Calculated properties

## theta-Al2O3 [C2/m], Ga on Al's site next to interstitial H, charge 0, spin 1/2, on the Al site with 4 O at a mean 1.77 Å, about C1 symmetry, nucleus: O with 1 H at 1.49 Å and 3 Al at 1.79 to 1.93 Å, 1.49 Å from the atom with the most spin
HSE06 hybrid DFT results
remark: this charge is never the stable one
oxygen-17 hyperfine interaction tensor eigenvalue closest to zero: -113 MHz
oxygen-17 hyperfine interaction tensor eigenvalue with the middle absolute value: -113 MHz
principal component of A(¹⁷O) with the largest absolute value: -209 MHz
core-polarization contribution to the ¹⁷O isotropic hyperfine coupling constant: 25.2 MHz

## polar orthorhombic HfO2 [Pca21], strontium-tantalum pair (Sr_Hf–Ta_Hf), charge 0, spin 1/2, about C1 symmetry, nucleus: O with 1 O at 2.08 Å and 4 Hf at 2.19 to 2.31 Å, 2.08 Å from the atom with the most spin
HSE06 hybrid DFT results
remark: this charge is never the stable one; the electron may be partly the host's own
oxygen-17 hyperfine interaction tensor eigenvalue closest to zero: -15.9 MHz
oxygen-17 hyperfine interaction tensor eigenvalue with the middle absolute value: -16.4 MHz
principal component of A(¹⁷O) with the largest absolute value: -192 MHz
core-polarization contribution to the ¹⁷O isotropic hyperfine coupling constant: 49.9 MHz